| Crystal | Space group | System | Method | Result |
|---|---|---|---|---|
| rhombohedral MgZr2 | No. 166 | - | r2SCAN | ρ(300 K) for 8 nm × 8 nm wire (r2SCAN, SOC-corrected where applicable) 56.6 μΩ-cm; Drude relaxation time at 300 K (r2SCAN, with any spin-orbit correction) 7.1 fs; ρph(77 K) from Ziman's formula (r2SCAN, with any SOC correction) 11.25 μΩ-cm; plasma frequency (r2SCAN, with any SOC correction) 3.45 eV; relative increase in electron-phonon resistivity with temperature at 300 K in r²SCAN (spin-orbit correction included, if any) 0.348 % per K; electrical resistivity anisotropy ratio (max/min) 5.24 |
| rock-salt ZrN | - | - | r2SCAN | ρ(300 K) for 8 nm × 8 nm wire (r2SCAN, SOC-corrected where applicable) 20.8 μΩ-cm; Drude relaxation time at 300 K (r2SCAN, with any spin-orbit correction) 4.3 fs; ρph(77 K) from Ziman's formula (r2SCAN, with any SOC correction) 1.39 μΩ-cm; plasma frequency (r2SCAN, with any SOC correction) 8.90 eV; relative increase in electron-phonon resistivity with temperature at 300 K in r²SCAN (spin-orbit correction included, if any) 0.421 % per K; maximum-to-minimum directional resistivity ratio from r2SCAN with any spin-orbit coupling correction 1.00 |
| orthorhombic Y5In2O2 | No. 74 | - | r2SCAN | ρ(300 K) for 8 nm × 8 nm wire (r2SCAN, SOC-corrected where applicable) 89.8 μΩ-cm; Drude relaxation time at 300 K (r2SCAN, with any spin-orbit correction) 12.0 fs; phonon contribution to the electrical resistivity at 77 K (Ziman formula) 20.49 μΩ-cm; plasma frequency (r2SCAN, with any SOC correction) 1.92 eV; relative increase in electron-phonon resistivity with temperature at 300 K in r²SCAN (spin-orbit correction included, if any) 0.360 % per K; maximum-to-minimum directional resistivity ratio from r2SCAN with any spin-orbit coupling correction 2.31 |
| orthorhombic LaMg4Ni | No. 51 | - | r2SCAN | ρ(300 K) for 8 nm × 8 nm wire (r2SCAN, SOC-corrected where applicable) 46.4 μΩ-cm; Drude relaxation time at 300 K (r2SCAN, with any spin-orbit correction) 10.3 fs; ρph(77 K) from Ziman's formula (r2SCAN, with any SOC correction) 7.85 μΩ-cm; plasma frequency (r2SCAN, with any SOC correction) 3.34 eV; relative increase in electron-phonon resistivity with temperature at 300 K in r²SCAN (spin-orbit correction included, if any) 0.354 % per K; maximum-to-minimum directional resistivity ratio from r2SCAN with any spin-orbit coupling correction 1.79 |
| orthorhombic Sc3AsS2 | No. 71 | spin-orbit: if heavy | r2SCAN | ρ(300 K) for 8 nm × 8 nm wire (r2SCAN, SOC-corrected where applicable) 30.8 μΩ-cm |
| cubic PdAl2 | No. 225 | - | r2SCAN | ρ(300 K) for 8 nm × 8 nm wire (r2SCAN, SOC-corrected where applicable) 15.9 μΩ-cm; Drude relaxation time at 300 K (r2SCAN, with any spin-orbit correction) 10.5 fs; ρph(77 K) from Ziman's formula (r2SCAN, with any SOC correction) 0.90 μΩ-cm; plasma frequency (r2SCAN, with any SOC correction) 8.54 eV; temperature coefficient of the phonon-limited resistivity at 300 K 0.375 % per K; maximum-to-minimum directional resistivity ratio from r2SCAN with any spin-orbit coupling correction 1.00 |
| orthorhombic ordered ScSe0.25S0.75 | No. 65 | - | r2SCAN | ρ(300 K) for 8 nm × 8 nm wire (r2SCAN, SOC-corrected where applicable) 46.4 μΩ-cm; Drude relaxation time at 300 K (r2SCAN, with any spin-orbit correction) 7.0 fs; ρph(77 K) from Ziman's formula (r2SCAN, with any SOC correction) 6.26 μΩ-cm; plasma frequency (r2SCAN, with any SOC correction) 4.03 eV; relative increase in electron-phonon resistivity with temperature at 300 K in r²SCAN (spin-orbit correction included, if any) 0.367 % per K; electrical resistivity anisotropy ratio (max/min) 1.78 |
| rhombohedral ScGa2S4 | No. 166 | - | r2SCAN | ρ(300 K) for 8 nm × 8 nm wire (r2SCAN, SOC-corrected where applicable) 103.0 μΩ-cm; Drude relaxation time at 300 K (r2SCAN, with any spin-orbit correction) 6.9 fs; phonon contribution to the electrical resistivity at 77 K (Ziman formula) 17.29 μΩ-cm; plasma frequency (r2SCAN, with any SOC correction) 2.43 eV; relative increase in electron-phonon resistivity with temperature at 300 K in r²SCAN (spin-orbit correction included, if any) 0.374 % per K; maximum-to-minimum directional resistivity ratio from r2SCAN with any spin-orbit coupling correction 9.49 |
| monoclinic DyNi2B2 | No. 15 | - | r2SCAN | ρ(300 K) for 8 nm × 8 nm wire (r2SCAN, SOC-corrected where applicable) 47.3 μΩ-cm; Drude relaxation time at 300 K (r2SCAN, with any spin-orbit correction) 9.1 fs; ρph(77 K) from Ziman's formula (r2SCAN, with any SOC correction) 5.45 μΩ-cm; plasma frequency (r2SCAN, with any SOC correction) 3.51 eV; relative increase in electron-phonon resistivity with temperature at 300 K in r²SCAN (spin-orbit correction included, if any) 0.410 % per K; electrical resistivity anisotropy ratio (max/min) 2.11 |
| Er3Rh3Ga8 | Immm | - | r2SCAN | ρ(300 K) for 8 nm × 8 nm wire (r2SCAN, SOC-corrected where applicable) 65.8 μΩ-cm; τ_Drude(300 K) 7.69 fs; ρph(77 K) from Ziman's formula (r2SCAN, with any SOC correction) 11.09 μΩ-cm; intraband plasma energy at the r2SCAN level 3.21 eV; relative increase in electron-phonon resistivity with temperature at 300 K in r²SCAN (spin-orbit correction included, if any) 0.354 % per K; maximum-to-minimum directional resistivity ratio from r2SCAN with any spin-orbit coupling correction 2.41 |
| Sr5Zn6 | Cmmm | - | r2SCAN | ρ(300 K) for 8 nm × 8 nm wire (r2SCAN, SOC-corrected where applicable) 35.5 μΩ-cm; Drude relaxation time at 300 K (r2SCAN, with any spin-orbit correction) 8.0 fs; ρph(77 K) from Ziman's formula (r2SCAN, with any SOC correction) 8.91 μΩ-cm; plasma frequency (r2SCAN, with any SOC correction) 3.81 eV; relative increase in electron-phonon resistivity with temperature at 300 K in r²SCAN (spin-orbit correction included, if any) 0.343 % per K; electrical resistivity anisotropy ratio (max/min) 3.50 |
| VB3 | C2/m | - | r2SCAN | ρ(300 K) for 8 nm × 8 nm wire (r2SCAN, SOC-corrected where applicable) 32.0 μΩ-cm; Drude relaxation time at 300 K (r2SCAN, with any spin-orbit correction) 35.8 fs; ρph(77 K) from Ziman's formula (r2SCAN, with any SOC correction) 0.36 μΩ-cm; plasma frequency (r2SCAN, with any SOC correction) 3.09 eV; temperature coefficient of the phonon-limited resistivity at 300 K 0.574 % per K; maximum-to-minimum directional resistivity ratio from r2SCAN with any spin-orbit coupling correction 2.95 |
| Nb13Pd3 | R-3m | spin-orbit: if heavy | r2SCAN | ρ(300 K) for 8 nm × 8 nm wire (r2SCAN, SOC-corrected where applicable) 40.5 μΩ-cm |
| cubic Ti6Ga2H | No. 225 | - | r2SCAN | ρ(300 K) for 8 nm × 8 nm wire (r2SCAN, SOC-corrected where applicable) 75.2 μΩ-cm; Drude relaxation time at 300 K (r2SCAN, with any spin-orbit correction) 12.8 fs; ρph(77 K) from Ziman's formula (r2SCAN, with any SOC correction) 5.84 μΩ-cm; plasma frequency (r2SCAN, with any SOC correction) 2.71 eV; relative increase in electron-phonon resistivity with temperature at 300 K in r²SCAN (spin-orbit correction included, if any) 0.382 % per K; maximum-to-minimum directional resistivity ratio from r2SCAN with any spin-orbit coupling correction 1.00 |
| orthorhombic Sc3SiS2 | No. 71 | - | r2SCAN | ρ(300 K) for 8 nm × 8 nm wire (r2SCAN, SOC-corrected where applicable) 28.2 μΩ-cm; Drude relaxation time at 300 K (r2SCAN, with any spin-orbit correction) 16.2 fs; ρph(77 K) from Ziman's formula (r2SCAN, with any SOC correction) 1.55 μΩ-cm; plasma frequency (r2SCAN, with any SOC correction) 4.18 eV; relative increase in electron-phonon resistivity with temperature at 300 K in r²SCAN (spin-orbit correction included, if any) 0.401 % per K; maximum-to-minimum directional resistivity ratio from r2SCAN with any spin-orbit coupling correction 1.20 |
| cubic Ti8CN7 | No. 225 | - | r2SCAN | ρ(300 K) for 8 nm × 8 nm wire (r2SCAN, SOC-corrected where applicable) 25.8 μΩ-cm; Drude relaxation time at 300 K (r2SCAN, with any spin-orbit correction) 6.4 fs; ρph(77 K) from Ziman's formula (r2SCAN, with any SOC correction) 1.39 μΩ-cm; plasma frequency (r2SCAN, with any SOC correction) 6.03 eV; relative increase in electron-phonon resistivity with temperature at 300 K in r²SCAN (spin-orbit correction included, if any) 0.450 % per K; maximum-to-minimum directional resistivity ratio from r2SCAN with any spin-orbit coupling correction 1.00 |
| trigonal MoAlGe | No. 153 | - | r2SCAN | ρ(300 K) for 8 nm × 8 nm wire (r2SCAN, SOC-corrected where applicable) 50.7 μΩ-cm; Drude relaxation time at 300 K (r2SCAN, with any spin-orbit correction) 9.7 fs; ρph(77 K) from Ziman's formula (r2SCAN, with any SOC correction) 7.50 μΩ-cm; plasma frequency (r2SCAN, with any SOC correction) 2.78 eV; temperature coefficient of the phonon-limited resistivity at 300 K 0.384 % per K; maximum-to-minimum directional resistivity ratio from r2SCAN with any spin-orbit coupling correction 2.21 |
| monoclinic Sc6S5 | No. 12 | - | r2SCAN | ρ(300 K) for 8 nm × 8 nm wire (r2SCAN, SOC-corrected where applicable) 94.4 μΩ-cm; Drude relaxation time at 300 K (r2SCAN, with any spin-orbit correction) 12.9 fs; phonon contribution to the electrical resistivity at 77 K (Ziman formula) 7.58 μΩ-cm; plasma frequency (r2SCAN, with any SOC correction) 2.44 eV; relative increase in electron-phonon resistivity with temperature at 300 K in r²SCAN (spin-orbit correction included, if any) 0.384 % per K; maximum-to-minimum directional resistivity ratio from r2SCAN with any spin-orbit coupling correction 1.08 |
| Sr2AgAl3 | Cm | - | r2SCAN | ρ(300 K) for 8 nm × 8 nm wire (r2SCAN, SOC-corrected where applicable) 47.7 μΩ-cm; Drude relaxation time at 300 K (r2SCAN, with any spin-orbit correction) 8.1 fs; ρph(77 K) from Ziman's formula (r2SCAN, with any SOC correction) 8.02 μΩ-cm; plasma frequency (r2SCAN, with any SOC correction) 3.52 eV; relative increase in electron-phonon resistivity with temperature at 300 K in r²SCAN (spin-orbit correction included, if any) 0.361 % per K; maximum-to-minimum directional resistivity ratio from r2SCAN with any spin-orbit coupling correction 2.82 |
| antiperovskite La3InO | No. 221 | spin-orbit: if heavy | r2SCAN | ρ(300 K) for 8 nm × 8 nm wire (r2SCAN, SOC-corrected where applicable) 37.9 μΩ-cm |
| Sc8N5 | R-3m | spin-orbit: if heavy | r2SCAN | ρ(300 K) for 8 nm × 8 nm wire (r2SCAN, SOC-corrected where applicable) 33.9 μΩ-cm |
| orthorhombic Sc2ZrN3 | No. 71 | - | r2SCAN | ρ(300 K) for 8 nm × 8 nm wire (r2SCAN, SOC-corrected where applicable) 22.3 μΩ-cm; Drude relaxation time at 300 K (r2SCAN, with any spin-orbit correction) 13.8 fs; phonon contribution to the electrical resistivity at 77 K (Ziman formula) 0.42 μΩ-cm; plasma frequency (r2SCAN, with any SOC correction) 5.62 eV; relative increase in electron-phonon resistivity with temperature at 300 K in r²SCAN (spin-orbit correction included, if any) 0.514 % per K; maximum-to-minimum directional resistivity ratio from r2SCAN with any spin-orbit coupling correction 1.13 |
| BaRh2Ga2 | I4/mmm | spin-orbit: if heavy | r2SCAN | ρ(300 K) for 8 nm × 8 nm wire (r2SCAN, SOC-corrected where applicable) 33.3 μΩ-cm |
| rhombohedral Zr3N2 | No. 167 | - | r2SCAN | ρ(300 K) for 8 nm × 8 nm wire (r2SCAN, SOC-corrected where applicable) 42.0 μΩ-cm; Drude relaxation time at 300 K (r2SCAN, with any spin-orbit correction) 11.6 fs; ρph(77 K) from Ziman's formula (r2SCAN, with any SOC correction) 4.45 μΩ-cm; plasma frequency (r2SCAN, with any SOC correction) 3.08 eV; relative increase in electron-phonon resistivity with temperature at 300 K in r²SCAN (spin-orbit correction included, if any) 0.415 % per K; maximum-to-minimum directional resistivity ratio from r2SCAN with any spin-orbit coupling correction 1.87 |